| Compound | System | Functional | Remark | log10 of the forward rate per vacant site (s⁻¹) from the gas at a reactant partial pressure of 1 Torr and 25 °C | log10 of the forward rate per vacant site (s⁻¹) from the gas at a reactant partial pressure of 1 Torr and 250 °C | log10 of the forward rate per vacant site (s⁻¹) from the gas at a reactant partial pressure of 1 Torr and 600 °C | log₁₀ of the surface reaction rate constant k (s⁻¹) from the adsorbed state at 25 °C |
|---|---|---|---|---|---|---|---|
| α-quartz SiO2(0001) with a bare, siloxane-reconstructed surface | etch step (*O)SiF3 + HF(g) → *OH + SiF4(g) (HF breaking the last Si-O back bond; once the site has reacted with 3 HF), simulation cell of 1.44 nm² | transition-state theory on HSE06-D3(BJ)//r²SCAN+rVV10 | r2SCAN+rVV10 missed its lab check on barriers | -11.0 | -5.4 | -2.3 | -3.5 |